Simulation summary

With r2SCAN+rVV10, we obtain for the reaction C4H10O3P* + H2 → BuPO3H2 + H* at a full inhibitor layer of butylphosphonic acid (bound by BuPO3H2 → PC4H10O3* + ½ H2; 5.4 per nm²) on bare Cu(111) (1.48 nm² cell) (remark: this method missed its lab check on layers' densities and losses; the saddle may be that of another motion; the top comes before the co-reactant splits) a transition-state energy relative to the separated reactants of 0.90 eV. Calculations on the reaction [C2H3O2]* + MoF6 → F* + [C2H3O2]MoF5 at a full inhibitor layer of acetic acid (bound by AcOH + NH2* → C2H3O2* + NH3; 4.3 per nm²), less one molecule per cell, on NH₂/NH-terminated amorphous Si₃N₄ (4.3 NH₂/nm², 4.3 NH/nm²) (A = 1.16 nm² per cell) with rev-vdW-DF2//r2SCAN+rVV10 (remark: not checked against measurements; a higher saddle may lie on the way; an unconfirmed saddle; its edge-sharing tetrahedra may be unusually reactive; one patch of a glass that a learned potential made; the slab has a lower form) yield a transition-state energy relative to the separated reactants of 0.72 eV and an Ea from the adsorbed state of 1.25 eV. With r2SCAN+rVV10, we obtain for the reaction [C5H7O2]* + Hf(MeCp)2Me(OMe) → Me* + [C5H7O2]Hf(MeCp)2(OMe)* (Hf(MeCp)2Me(OMe) = methoxo(methyl)bis(methylcyclopentadienyl)hafnium) at a full inhibitor layer of acetylacetone (enol) (bound by Hacac → C5H7O2* + ½ H2; 2.7 per nm²) on clean W(110) (A = 1.48 nm² per cell) (remark: not checked against measurements; an unconfirmed saddle) a transition-state energy relative to the separated reactants of 2.18 eV and an Ea from the adsorbed state of 3.00 eV. With rev-vdW-DF2//r2SCAN+rVV10, we obtain for the reaction O-H* + Ru(PhEt)(Et-chd) → O-Ru(PhEt)(Et-chd·H)* (Ru(PhEt)(Et-chd) = (1-ethyl-1,4-cyclohexadiene)(ethylbenzene)ruthenium) at a full inhibitor layer of trimethoxy(propyl)silane (bound by Si(nPr)(OMe)3 + H* → SiC5H13O2* + CH4O; 2.8 per nm²), less one molecule per cell, on amorphous SiO₂ with 4.1 OH/nm² (A = 1.45 nm² per cell) (remark: not checked against measurements; from a constrained structure, not a true saddle; one patch of a glass that a learned potential made; the slab has a lower form) a transition-state energy relative to the separated reactants of 1.41 eV, an Ea from the adsorbed state of 2.31 eV and a ΔETS = ETS(with inhibitor) − ETS(without inhibitor), best site on each surface of 2.05 eV. Calculations on the reaction O-H* + HfCpCl3 → O-Hf(C5H5)Cl2* + HCl (HfCpCl3 = trichloro(cyclopentadienyl)hafnium) at a full inhibitor layer of bis(dimethylamino)dimethylsilane (bound by SiMe2(NMe2)2 + H* → SiC4H12N* + C2H7N; 1.7 per nm²) on amorphous HfO₂ with 6.7 OH/nm² (A = 1.19 nm² per cell) with r2SCAN+rVV10 (remark: not checked against measurements; from a constrained structure, not a true saddle; one patch of a glass that a learned potential made) yield a transition-state energy relative to the separated reactants of -0.38 eV, an Ea from the adsorbed state of 0.18 eV and a ΔETS = ETS(with inhibitor) − ETS(without inhibitor), best site on each surface of 0.83 eV. Calculations on the reaction HfCl4 → HfCl3* + Cl* at a full inhibitor layer of acetylacetone (enol) (bound by Hacac → C5H7O2* + ½ H2; 2.5 per nm²), less one molecule per cell, on clean Ru(0001) (A = 1.57 nm² per cell) with optB88-vdW//r2SCAN+rVV10 (remark: not checked against measurements) yield a transition-state energy relative to the separated reactants of -1.35 eV, a ΔETS = ETS(with inhibitor) − ETS(without inhibitor), best site on each surface of 0.90 eV and an energy of the adsorbed products relative to the separated reactants of -2.05 eV. Calculations on the reaction [C4H7O]* + Ru(dmbd)(CO)3 → [C4H7O]Ru(dmbd)(CO)2* + CO (Ru(dmbd)(CO)3 = tricarbonyl(2,3-dimethylbutadiene)ruthenium) at a full inhibitor layer of butanal (bound by butanal → C4H7O* + ½ H2; 5.6 per nm²) on clean TiN (100) facet (A = 1.78 nm² per cell) with rev-vdW-DF2//r2SCAN+rVV10 (remark: not checked against measurements; a spectator ligand has slipped on or left its metal) yield a transition-state energy relative to the separated reactants of 2.82 eV, an Ea from the adsorbed state of 3.39 eV, an energy of the adsorbed products relative to the separated reactants of 2.75 eV and a reaction energy including product desorption, relative to the separated reactants of 2.77 eV. With rev-vdW-DF2//r2SCAN+rVV10, we obtain for the reaction [C2F3O2]* + MoO2Cl2 → Cl* + [C2F3O2]MoO2Cl* at a full inhibitor layer of CF3COOH (bound by CF3COOH + OH* → C2O2F3* + H2O; 3.6 per nm²), less one molecule per cell, on amorphous Al₂O₃ with 7.2 OH/nm² (A = 1.11 nm² per cell) (remark: not checked against measurements; one patch of a glass that a learned potential made; the slab has a lower form) a transition-state energy relative to the separated reactants of 0.67 eV and an Ea from the adsorbed state of 1.58 eV. With PBE0-D3(BJ) on r2SCAN+rVV10 geometries, we obtain for the reaction Si-N + CH3OH → Si-OCH3 + H-N of one molecule with one Si-N bond in amorphous SiCN:H with a hydrogen content of 39 at.% (simulation cell Si₃₆N₂₂C₂₈H₅₄) (one representative bond, length 1.77 Å, reacting Si center with 1 N and 3 C neighbors, departing N with 3 Si at 113° and 119° relative to the bond) (remark: barely checked against measurements; the glass is a bond-switching model; probably about 0.2 eV too low, to judge by coupled cluster on molecules) an energy of the activated complex relative to the free gas and the bare glass of 1.72 eV and an activation energy Ea from the lowest-energy pre-reaction state at the bond of 2.12 eV. With optB88-vdW//r2SCAN+rVV10, we obtain for the reaction O-[C6H11]* + MoCl5 → O-MoCl4* + [C6H11]Cl at a full inhibitor layer of 3-hexyne (bound by hexyne + H* → C6H11*; 2.7 per nm²), less one molecule per cell, on Mo native oxide, modeled as a-MoO₃ with 4.1 OH/nm² (A = 1.46 nm² per cell) (remark: not checked against measurements; from a constrained structure, not a true saddle; one patch of a glass that a learned potential made) a transition-state energy relative to the separated reactants of 0.93 eV and an Ea from the adsorbed state of 1.98 eV. With HSE06-D3(BJ)//r2SCAN+rVV10, we obtain for the reaction N-H* + Hf(NO3)4 → N-Hf(NO3)3* + HNO3 on AlN(0001), with NH2 on three in four of the top Al atoms and NH3 on the rest (1.00 nm² cell) (remark: r2SCAN+rVV10 missed its lab check on barriers; a higher saddle may lie on the way; the polar slab has an unscreened field) a transition-state energy relative to the separated reactants of 1.23 eV. With r2SCAN+rVV10, we obtain for the reaction O-H* + MoO2Cl2 → O-MoO2Cl* + HCl at a full inhibitor layer of aniline (bound by aniline + OH* → C6H6N* + H2O; 2.7 per nm²) on amorphous TiO2 with 4.1 OH per nm² (1.46 nm² cell) (remark: not checked against measurements; one patch of a glass that a learned potential made) a transition-state energy relative to the separated reactants of -0.92 eV, an Ea from the adsorbed state of 0.55 eV, a ΔETS = ETS(with inhibitor) − ETS(without inhibitor), best site on each surface of -0.05 eV, an energy of the adsorbed products relative to the separated reactants of -1.03 eV and a reaction energy including product desorption, relative to the separated reactants of -0.48 eV. Calculations on the reaction O-[C4H13NSi]* + MoO2Cl2 → O-MoOCl2(O[C4H13NSi])* at a full inhibitor layer of bis(dimethylamino)dimethylsilane (bound by SiMe2(NMe2)2 + 2 H* → SiC4H13N* + C2H7N; 2.0 per nm²), less one molecule per cell, on amorphous WO₃ with 4.1 OH/nm² (model of the native oxide on W) (A = 1.46 nm² per cell) with rev-vdW-DF2//r2SCAN+rVV10 (remark: not checked against measurements; one patch of a glass that a learned potential made) yield a transition-state energy relative to the separated reactants of 0.60 eV, an Ea from the adsorbed state of 1.74 eV and an energy of the adsorbed products relative to the separated reactants of -0.08 eV. Calculations on the reaction Si-N + HF → Si-F + H-N of one molecule with one Si-N bond in a-Si₄O₅N₂ (site-averaged over 3 representative bonds) with rev-vdW-DF2 on r2SCAN+rVV10 geometries (remark: barely checked against measurements; a learned potential made the glass; probably about 0.2 eV too low, to judge by coupled cluster on molecules; at some sites the attacked bond doesn't fully break; at some sites a higher saddle may lie on the way) yield an energy of the activated complex relative to the free gas and the bare glass of 0.95 eV and an activation energy Ea from the lowest-energy pre-reaction state at the bond of 1.36 eV. Calculations on the reaction Si-O + H2O → Si-OH + H-O of one molecule with one Si-O bond in a-MgSiO₃ (one representative site, d(Si–O) = 1.62 Å, ∠Si–O–Si = 122°, attacked Si bound to 4 O, leaving O to 2 Si) with r2SCAN on r2SCAN+rVV10 geometries (remark: barely checked against measurements; a learned potential made the glass; other bonds change too; probably about 0.2 eV too low, to judge by coupled cluster on molecules; the search is unsure in glasses with a metal; the highest of 2 saddles; the attacked bond doesn't fully break) yield an energy of the activated complex relative to the free gas and the bare glass of 1.03 eV. With r2SCAN+rVV10, we obtain for the reaction O-H* + MoCl5 → O-MoCl4* + HCl at a full inhibitor layer of bis(dimethylamino)dimethylsilane (bound by SiMe2(NMe2)2 + H* → SiC4H12N* + C2H7N; 2.3 per nm²) on hydroxylated monoclinic ZrO₂ (1̄11) surface with a bridging OH density of 4.5 nm⁻² (A = 1.33 nm² per cell) (remark: not checked against measurements; a structure isn't fully relaxed; from a constrained structure, not a true saddle; the reference layer relaxed to a lower form) a transition-state energy relative to the separated reactants of 2.82 eV, an Ea from the adsorbed state of 3.25 eV and a ΔETS = ETS(with inhibitor) − ETS(without inhibitor), best site on each surface of 4.91 eV. Calculations on the reaction Ru(tmm)(CO)3 → Ru(tmm)(CO)2* + CO* (Ru(tmm)(CO)3 = tricarbonyl(trimethylenemethane)ruthenium) at a full inhibitor layer of (dimethylamino)trimethylsilane (bound by SiMe3(NMe2) → SiC5H14N* + ½ H2; 0.9 per nm²) on bare NiSi(010), in the setting Pnma, whose b is the shortest axis (1.13 nm² cell) with rev-vdW-DF2//r2SCAN+rVV10 (remark: not checked against measurements; the slab has a lower form) yield a transition-state energy relative to the separated reactants of -0.61 eV, an Ea from the adsorbed state of 0.19 eV, a ΔETS = ETS(with inhibitor) − ETS(without inhibitor), best site on each surface of 0.54 eV and an energy of the adsorbed products relative to the separated reactants of -1.62 eV. Calculations on the reaction Ru(tmm)(CO)3 → C7H5O3Ru* + H* (by C-H scission; Ru(tmm)(CO)3 = tricarbonyl(trimethylenemethane)ruthenium) at a full inhibitor layer of (dimethylamino)trimethylsilane (bound by SiMe3(NMe2) → SiC5H14N* + ½ H2; 2.0 per nm²) on bare Mo(110) (1.54 nm² cell) with rev-vdW-DF2//r2SCAN+rVV10 (remark: not checked against measurements; the top may be a constrained point on the way into the layer) yield a transition-state energy relative to the separated reactants of 0.35 eV and a ΔETS = ETS(with inhibitor) − ETS(without inhibitor), best site on each surface of 4.96 eV. With PBE0-D3(BJ) on r2SCAN+rVV10 geometries, we obtain for the reaction Si-CH3 + NH3 → Si-NH2 + CH4 of one molecule with one Si-CH3 bond in amorphous organosilicate dielectric (SiCOH) averaging 0.33 methyl groups per silicon atom (simulated as Si₃₀C₁₀O₅₅H₃₀) (lowest located in a site search for this bond type) (remark: barely checked against measurements; the glass is a bond-switching model; probably about 0.2 eV too low, to judge by coupled cluster on molecules) an energy of the activated complex relative to the free gas and the bare glass of 1.89 eV. Calculations on the reaction Si-CH3 + CH3OH → Si-OCH3 + CH4 of one molecule with one Si-CH3 bond in organosilicate glass (SiCOH) with two methyl groups to three Si (modelled as Si27C18O45H54) (at one 1.83 Å bond picked for a low transition state, with the attacked Si bonded to 3 O and 1 C, and the leaving C to 3 H and 1 Si at angles of 111°, 111° and 111° to the bond) with r2SCAN+rVV10 (remark: barely checked against measurements; the glass is a bond-switching model; probably about 0.2 eV too low, to judge by coupled cluster on molecules) yield an energy of the activated complex relative to the free gas and the bare glass of 1.45 eV and an activation energy Ea from the lowest-energy pre-reaction state at the bond of 2.02 eV.